With r²SCAN+rVV10, we obtain for Fe₈NbScZr₂ in R3m, rhombohedral a largest local moment of 2.48 μB, a net magnetization of 0.96 T and a magnitude of the spin polarisation P at the Fermi energy of 7 %. With r²SCAN, we obtain for BaZnSbTe4 in P-1 a net magnetization of 0.00 μ_B/atom. With r²SCAN+rVV10, we obtain for MgGaAt5 in P-3m1 a net magnetization of 0.00 μ_B/atom. With r²SCAN, we obtain for cuprite (cuprous oxide) a density ρ of 6.21 g cm⁻³ and a cohesive energy per atom of 4.03 eV per atom. When Cu2O (Pn-3m) is measured, the density is 6 g/cm³ (293 to 298 K) and the cohesive energy is 3.77 eV per atom (heats of formation). Calculations on B₂Mg₃N₄ in P2₁/c, monoclinic with r²SCAN yield a calculated energy gap of 3.28 eV. With r²SCAN, we obtain for CaPd₆S₆Se₂Ti in R3̄, rhombohedral a ΔHf of -0.78 eV per atom. With r²SCAN, we obtain for the (1 0 0) face of Al₃Pt₂Si in Pmma, orthorhombic a specific surface energy of 1.54 J/m^2. Calculations on SrAgNbO4 in P1 with r²SCAN yield a net magnetization of 0.00 μ_B/atom. With r²SCAN, we obtain for Gd₂Ge₂Sc in P4/mbm, tetragonal a density ρ of 7.16 g cm⁻³, a formation energy with respect to competing phases of 30 meV atom⁻¹, a cohesive energy per atom of 4.85 eV per atom and a total DOS at the Fermi energy of 0.35 per eV per atom. Calculations on In₂NbO₃ in P1, triclinic with r²SCAN yield a ΔHf of -1.93 eV per atom. With r²SCAN, we obtain for Al₄GeHfSb in Pmm2, orthorhombic a density ρ of 5.37 g cm⁻³, a formation energy with respect to competing phases of 147 meV atom⁻¹, a cohesive energy per atom of 4.06 eV per atom and a total DOS at the Fermi energy of 0.25 per eV per atom. With r²SCAN+DMFT at 600 K with J = 0 eV and a fixed double counting, paramagnetic, we obtain for C₂GaMn₂Nb in P6₃/mmc, hexagonal (j: 0.0, double counting: fixed, bands: r2scan, kelvin: 600) a paramagnetic DMFT band gap of 0.0 eV, a DMFT quasiparticle mass enhancement m*/mb of 1.34, a Sommerfeld constant per formula unit calculated within DMFT of 20.4 mJ/(mol K²), a largest long-lived local moment along one axis in paramagnetic DMFT of 0.24 μB and a largest DMFT instantaneous local moment m_inst along the spin quantisation axis of 1.61 μB. With r²SCAN, we obtain for Ga₅Ge₃ in P4̄3m, cubic a mean atomic volume of 23.9 Å³ per atom. Calculations on Ti4Cr2Ge5 in Ibam with r²SCAN yield a ΔHf of -0.49 eV per atom. With r²SCAN+rVV10, we obtain for KSe₈V₆ in P1, triclinic a ΔHf of -1.10 eV per atom. With r²SCAN+rVV10, we obtain for TaFe2As3 in Pmn21 a net magnetization of 0.00 μ_B/atom.